1. (0 1 0)-oriented CoAs surface [Pnma, No. 62], 5.2 Å film: DFT-PBE work function 4.79 eV
2. Hg₂STe [P4̄m2, No. 115], neutral tellurium antisite on the mercury site (TeHg), under -0.5% of biaxial strain in the (001) plane, 32-atom cell: DFT-r2SCAN net spin moment of the cell 1.926 μB, largest spin moment on one atom 0.485 μB